r2SCAN run on Sc2S3 (No. 70) finished: electron density of states mass = 1.1 m_e, effective density of conduction states at 300 K = 3e+19 per cm³, distance to the next conduction band = 0.00 eV, hole mass = 0.79 m_e, hole density of states mass = 1.4 m_e, effective density of valence states at 300 K = 4e+19 per cm³
r²SCAN+rVV10 run on KCeUS4 (No. 74) finished: electron density of states mass = 2.9 m_e, effective density of conduction states at 300 K = 1.2e+20 per cm³, distance to the next conduction band of its spin = 0.00 eV, distance to the conduction bottom of the other spin = 0.82 eV, hole density of states mass = 23 m_e, effective density of valence states at 300 K = 2.8e+21 per cm³
r²SCAN+rVV10 run on C6H14Cl2MnN2O4 (P21) finished: electron density of states mass = 9.2 m_e, effective density of conduction states at 300 K = 6.9e+20 per cm³, distance to the next conduction band of its spin = 0.03 eV, hole density of states mass = 21 m_e, effective density of valence states at 300 K = 2.5e+21 per cm³, distance to the next valence band of its spin = 0.12 eV
r²SCAN+U run on Rb3Na2UF9 (No. 164) finished: electron density of states mass = 28 m_e, effective density of conduction states at 300 K = 3.7e+21 per cm³, distance to the next conduction band of its spin = 0.00 eV, distance to the conduction bottom of the other spin = 0.60 eV, hole density of states mass = 22 m_e, effective density of valence states at 300 K = 2.6e+21 per cm³
r²SCAN+rVV10 run on NbP2NCl12 (No. 15) finished: electron density of states mass = 8.1 m_e, effective density of conduction states at 300 K = 5.8e+20 per cm³, distance to the next conduction band = 0.00 eV, hole mass = 14 m_e, hole density of states mass = 13 m_e, effective density of valence states at 300 K = 1.2e+21 per cm³
r²SCAN+rVV10 run on YAg3Sc2Te6 (No. 12) finished: electron density of states mass = 1.4 m_e, effective density of conduction states at 300 K = 4.3e+19 per cm³, distance to the next conduction band = 0.24 eV, hole mass = 0.28 m_e, hole density of states mass = 0.50 m_e, effective density of valence states at 300 K = 9e+18 per cm³
r²SCAN+rVV10 run on downeyite (SeO2) finished: electron density of states mass = 1.5 m_e, effective density of conduction states at 300 K = 4.5e+19 per cm³, distance to the next conduction band = 0.00 eV, hole mass = 1.7 m_e, hole density of states mass = 2.7 m_e, effective density of valence states at 300 K = 1.1e+20 per cm³
r²SCAN+rVV10 run on BaTb2Te4 (No. 62) finished: electron density of states mass = 0.51 m_e, effective density of conduction states at 300 K = 9.2e+18 per cm³, distance to the next conduction band = 0.22 eV, hole mass = 0.52 m_e, hole density of states mass = 0.82 m_e, effective density of valence states at 300 K = 1.9e+19 per cm³
r²SCAN+U run on (VO)2P2O7 (Pbcn) finished: electron density of states mass = 9.0 m_e, effective density of conduction states at 300 K = 6.7e+20 per cm³, distance to the next conduction band of its spin = 0.00 eV, hole mass = 26 m_e, hole density of states mass = 31 m_e, effective density of valence states at 300 K = 4.3e+21 per cm³
r2SCAN run on Sr3ZnPdO6 (No. 167) finished: electron density of states mass = 22 m_e, effective density of conduction states at 300 K = 2.5e+21 per cm³, distance to the next conduction band = 0.00 eV, hole mass = 2.4 m_e, hole density of states mass = 5.1 m_e, effective density of valence states at 300 K = 2.9e+20 per cm³
r2SCAN run on La2O2Te (No. 194) finished: electron density of states mass = 0.79 m_e, effective density of conduction states at 300 K = 1.8e+19 per cm³, distance to the next conduction band = 0.22 eV, hole mass = 0.88 m_e, hole density of states mass = 1.6 m_e, effective density of valence states at 300 K = 5.3e+19 per cm³
r²SCAN+U run on CrWF6 (R-3) finished: electron density of states mass = 7.0 m_e, effective density of conduction states at 300 K = 4.6e+20 per cm³, distance to the next conduction band of its spin = 0.00 eV, distance to the conduction bottom of the other spin = 0.90 eV, hole mass = 7.6 m_e, hole density of states mass = 6.4 m_e
r2SCAN run on BaGe(BO3)2 (R-3) finished: electron density of states mass = 1.6 m_e, effective density of conduction states at 300 K = 5.1e+19 per cm³, distance to the next conduction band = 1.19 eV, hole mass = 3.7 m_e, hole density of states mass = 12 m_e, effective density of valence states at 300 K = 1.1e+21 per cm³
r²SCAN+U run on CsCoRuF6 (P-1) finished: electron density of states mass = 16 m_e, effective density of conduction states at 300 K = 1.7e+21 per cm³, distance to the next conduction band of its spin = 0.00 eV, distance to the conduction bottom of the other spin = 0.93 eV, hole mass = 5.8 m_e, hole density of states mass = 7.9 m_e
r2SCAN run on NaTl2RhF6 (No. 225) finished: electron density of states mass = 2.4 m_e, effective density of conduction states at 300 K = 9.1e+19 per cm³, distance to the next conduction band = 0.47 eV, hole mass = 11 m_e, hole density of states mass = 44 m_e, effective density of valence states at 300 K = 7.2e+21 per cm³
r2SCAN run on Ca3(PO4)2 (No. 166) finished: electron density of states mass = 3.3 m_e, effective density of conduction states at 300 K = 1.5e+20 per cm³, distance to the next conduction band = 0.00 eV, hole mass = 3.4 m_e, hole density of states mass = 7.0 m_e, effective density of valence states at 300 K = 4.6e+20 per cm³